Pt2CuGe [P4/mmm]; r2SCAN meta-GGA; mean imaginary part of the interband dielectric function from 800 to 2500 nm 16
Sr2Pt4GaAs3 [P-4m2, tetragonal]; r2SCAN meta-GGA; Bader volume averaged over Sr sites 17.7 Å^3; Bader volume averaged over Pt sites 23.2 Å^3; Bader volume averaged over Ga sites 14.7 Å^3; Bader volume averaged over As sites 18.5 Å^3
Sc3ZrIr [C2/m, monoclinic], 193Ir Mössbauer spectrum; r2SCAN meta-GGA; Ir Mössbauer isomer shift with respect to iridium metal 1.83 mm/s
C8H16BaN4O9S2 [P-1, triclinic]; r²SCAN+rVV10; Ba-site V_zz -4.28 ×10²¹ V/m²; η_Q(Ba) 0.75; magnitude of the Ba quadrupole coupling constant 24.4 MHz; highest ν_NQR(Ba) 13.3 MHz
AgAsS [Pnma, orthorhombic]; r2SCAN meta-GGA; b-axis electron effective mass 0.12 m_0; electron effective mass along c 0.83 m_0; m_e* along a 1.1 m_0
ordered Hg0.5Cd0.5Te [Pmn21, orthorhombic]; r²SCAN+rVV10; avg. Bader charge (Hg) 0.18 e; avg. Bader charge (Cd) 0.60 e; avg. Bader charge (Te) -0.39 e
RbLuNiS3 [P21/m, monoclinic]; r²SCAN+rVV10; n-type DOS effective mass 2.4 m_0; effective density of states in the conduction band at 300 K 9.6e+19 per cm³; energy offset of the next same-spin conduction band 0.21 eV; effective hole mass 1.1 m_0; m_dh* 2.2 m_0; VB effective density of states at 300 K 8.3e+19 per cm³
Ca2CoF6 [P21/c, monoclinic]; r²SCAN+U; distance to the convex hull 81 meV atom⁻¹; volumetric mass density 3.40 g cm⁻³
SrNiGe2 [Cmcm, orthorhombic]; r2SCAN meta-GGA; magnitude of the Ni quadrupole coupling constant 10.4 MHz; highest ν_NQR(Ni) 5.63 MHz
Y3Bi2S [P-3m1, trigonal]; r²SCAN+rVV10; imaginary part of the interband dielectric function at 3 eV 11; imaginary part of the interband dielectric function at 5 eV 8.4
Co5Zn2SiB2 [P4/mbm, tetragonal]; r2SCAN meta-GGA; avg. Bader charge (Co) -0.17 e; avg. Bader charge (Zn) 0.55 e; avg. Bader charge (Si) 0.38 e; avg. Bader charge (B) -0.32 e
RbYMgTe3 [Cmcm, orthorhombic]; r²SCAN+rVV10; formation energy from the elements -1.4 eV atom⁻¹